DFT results

GAM run on barium bismuth arsenide Ba₂BiAs₅ in #8 (remark: doubtful: it includes the strain energy of another functional's geometry) finished: energy of mixing from BaAs3 and BaBi3 in the C2/m structure = 16.04 meV/atom